{"formula": "PbSnTeSe", "sg": "Cm, #8", "xc": "rev-vdW-DF2", "harmonic mean of the directional hole effective masses [mₑ]": 0.164}
{"formula": "V4W2MnFe", "sg": "Pmm2, #25", "xc": "rVV10", "DOS near EF (about ±0.4 eV) [states/eV per atom]": 0.749, "maximum local spin moment [μB]": 0.158}
{"formula": "Cs2LuScTe4", "sg": "R-3m, #166", "case": "SL with (m, n) = (2, 2)", "xc": "HSE06", "theoretical band gap [eV]": 1.77}
{"formula": "Hf6MnInBi", "sg": "P-6", "xc": "LDA", "remark": "doubtful: it includes the strain energy of another functional's geometry", "ΔEf [eV per atom]": -0.18}